Computed values

MACE-MPA-0 (machine-learned potential) gives EuCa₂Zn₂ (space group Cmmm) a bulk modulus B of 27 GPa.
PBEsol predicts that Sc₃TiZn₄ (space group P4/mmm) has a resistivity ρ at 300 K of 49.3 μΩ·cm.